{"formula": "Si dangling bond (backed by three Si) with B in place of the Si near the interface of nitrided SiO2 on Si(001)", "case": "in the silicon, 1.4 Å away from interface 1", "xc": "hybrid DFT (HSE06)", "remark": "one site in one model", "net magnetic moment (spin only) in charge state -1 [μB]": 1, "closest-neighbor bond length of the B atom, to Si, charge state -1 [angstrom]": 1.998, "IAO charge of the B atom, charge state -1 [e]": -0.72, "Hirshfeld spin on the main spin-bearing atom, B, q = -1 [μB]": 0.43}
{"formula": "substitutional Ga on the As site near the interface of HfO2 on GaAs(110)", "case": "site 3.1 Å inside GaAs from interface 1, where the upper (110) face of GaAs meets HfO2, with 4 Ga nearest neighbours", "xc": "hybrid DFT (HSE06)", "remark": "one site in one model", "net magnetic moment (spin only) in charge state -2 [μB]": 0.00, "nearest-neighbor distance of the Ga atom, to Ga, charge state -2 [angstrom]": 2.365, "IAO charge of the Ga atom, charge state -2 [e]": -0.38}
{"formula": "lone O atom on monolayer h-BN (free-standing) with an SW (5-7-7-5) defect", "case": "the relaxed defect's two sides differ, and one is called the upper, at its deepest site", "xc": "r²SCAN+rVV10", "remark": "bonds of the sheet break open; new bonds form within the sheet; the atom heals the defect", "total spin magnetic moment [μB]": 0.00}
{"formula": "a Ge dangling bond (backed by two Si and one Ge) with added F near the interface of SiO2 on relaxed Si0.5Ge0.5(001)", "case": "0.9 Å into the Si0.5Ge0.5 from interface 1", "xc": "hybrid DFT (HSE06)", "remark": "one site in one model; the passivant doesn't stay bonded at the defect; the defect moves or rebonds away from this site", "net magnetic moment (spin only) in charge state -1 [μB]": 1, "closest-neighbor bond length of the F atom, to Si, charge state -1 [angstrom]": 1.668, "IAO charge of the F atom, charge state -1 [e]": -0.58, "Hirshfeld spin on the main spin-bearing atom, Ge, q = -1 [μB]": 0.56}
{"formula": "Si vacancy near the interface of nitrided SiO2 on Si0.75Ge0.25(110) strained to Si", "case": "2.7 Å from interface 1 on the Si0.75Ge0.25 side, at a site with 2 Ge and 2 Si nearest neighbours", "xc": "hybrid DFT (HSE06)", "remark": "one site in one model; its rebonding leaves an atom further out short of a bond", "net magnetic moment (spin only) in charge state +2 [μB]": 0.00, "smallest Si-Ge spacing across the vacancy for defect charge +2 [angstrom]": 2.41}
{"formula": "Si dangling bond (backed by three Si) with added F near the interface of HfO2/SiO2 on Si(001) (model 2)", "case": "0.8 Å deep in Si, interface 1, top SiO2/Si(001) interface", "xc": "hybrid DFT (HSE06)", "remark": "one site in one model", "net magnetic moment (spin only) in charge state 0 [μB]": 0.00, "closest-neighbor bond length of the F atom, to Si, charge state 0 [angstrom]": 1.612, "IAO charge of the F atom, charge state 0 [e]": -0.54}
{"formula": "Ga_Si near the a-SiO2/a-InGaZnO4 interface", "case": "1.3 Å deep in the a-SiO2 layer measured from interface 1, bonded to 4 O", "xc": "hybrid DFT (HSE06)", "remark": "one site in one model", "net magnetic moment (spin only) in charge state 0 [μB]": 1, "closest-neighbor bond length of the Ga atom, to O, charge state 0 [angstrom]": 1.770, "IAO charge of the Ga atom, charge state 0 [e]": 1.14, "Hirshfeld spin on the main spin-bearing atom, O, q = 0 [μB]": 0.53}
{"formula": "interstitial H near the nitrided SiO2/4H-SiC(11-20) interface", "case": "depth 3.7 Å in 4H-SiC (interface 1), coordination 1C+1Si for q = +1, 3Si for q = -1", "xc": "hybrid DFT (HSE06)", "remark": "one site in one model", "net magnetic moment (spin only) in charge state +1 [μB]": 0.00, "closest-neighbor bond length of the H atom, to C, charge state +1 [angstrom]": 1.108, "IAO charge of the H atom, charge state +1 [e]": 0.26}
{"formula": "V_O–H complex near the a-La2O3/a-SiO2 interface", "case": "z = 0.5 Å into amorphous La2O3, with z = 0 at interface 1", "xc": "hybrid DFT (HSE06)", "remark": "one site in one model; the passivant doesn't stay bonded at the defect", "net magnetic moment (spin only) in charge state +2 [μB]": 1, "closest-neighbor bond length of the H atom, to O, charge state +2 [angstrom]": 0.963, "IAO charge of the H atom, charge state +2 [e]": 0.38, "Hirshfeld spin on the main spin-bearing atom, Si, q = +2 [μB]": 0.67}
{"formula": "O vacancy with added NH near the interface of Al2O3 on Al0.25Ga0.75N(0001)", "case": "amorphous Al2O3 on Al0.25Ga0.75N(0001) (Ga face), interface no. 1, 0.8 Å from the interface into the Al2O3", "xc": "hybrid DFT (HSE06)", "remark": "one site in one model", "net magnetic moment (spin only) in charge state 0 [μB]": 0.00}
{"formula": "Hf_Si close to the HfO2–Si(001) interface", "case": "8.1 Å into the Si from interface 2, the lower (001) face of Si against HfO2, at a site bonded to 4 Si", "xc": "hybrid DFT (HSE06)", "remark": "one site in one model; its depth differs with its charge", "net magnetic moment (spin only) in charge state +2 [μB]": 0.00, "closest-neighbor bond length of the Hf atom, to Si, charge state +2 [angstrom]": 2.565, "IAO charge of the Hf atom, charge state +2 [e]": 0.54}
{"formula": "Ca on Ga's site with added H near the interface of Si3N4 on the polar faces of GaN", "case": "d = 3.0 Å into GaN, interface 1: Ga-polar GaN(0001)/Si3N4", "xc": "hybrid DFT (HSE06)", "remark": "one site in one model; its depth differs with its charge", "net magnetic moment (spin only) in charge state 0 [μB]": 0.00}